Calculated properties

With HSE06 on r²SCAN geometries, we obtain for a Zn atom (bonded to 4 O at 1.92 to 2.09 Å) in amorphous ternary oxide containing indium and zinc in a mole ratio of 1 to 5 (pristine, quenched model 3) (remark: such values missed their lab check; a learned potential made the glass) a C_Q (e²qQ/h) of ⁶⁷Zn of -21.8 MHz.